First-principles data

At the r²SCAN with a full core hole level, an O atom (neighbours Ga at 1.80 Å (which has 4 O), Zn at 1.92 Å (4 O), Zn at 1.94 Å (2 O); 2.68 Å from the defect) at an O vacancy (charge 0; the missing O was bonded to 1 Ga and 2 Zn; nearest metals Zn at 1.4 Å, Zn at 1.6 Å, Ga at 1.6 Å, Zn at 3.5 Å and Ga at 3.6 Å) in low-density amorphous structure of InGaZnO4 at 5.24 grams per cubic centimetre (remark: such values missed their lab check; a learned potential made the glass) shows an O K-edge absorption onset shift relative to the same atom without the defect of -0.13 eV and a ΔE_centroid (O K-edge XAS, relative to the same atom without the defect) of 0.10 eV.